Computed values

According to HSE06, Y_Hf–Y_Hf in monoclinic HfO₂ in P2₁/c, No. 14 (charge -1, spin 1/2, about C1 symmetry, nucleus: O with 1 Hf at 2.09 Å and 2 Y at 2.26 to 2.33 Å, with the most spin) (remark: a lower, rearranged state exists) has a ¹⁷O A_iso of -41.3 MHz, an anisotropic ¹⁷O hyperfine coupling constant b (A∥ = a + 2b) of -122 MHz, a ¹⁷O quadrupole coupling constant of -15.2 MHz, a quadrupolar asymmetry parameter η_Q of 0.18, a net spin within the atom's Voronoi cell of 0.831 electrons and a N_s↑ − N_s↓ in the atom's PAW sphere of 0.011 electrons.
According to PBEsol on HSE06 geometries, Nb_Zr–F_O in baddeleyite (ZrO₂) (charge 0, spin 1, on the O site with 3 Zr at a mean 2.09 Å, about C1 symmetry, nucleus: O with 2 Zr at 2.04 to 2.07 Å and 1 Nb at 2.13 Å, 2.13 Å from the atom with the most spin) has a ¹⁷O A_iso of 1.48 MHz, an anisotropic ¹⁷O hyperfine coupling constant b (A∥ = a + 2b) of -0.87 MHz, a ¹⁷O quadrupole coupling constant of 0.61 MHz and a net spin within the atom's Voronoi cell of 0.034 electrons.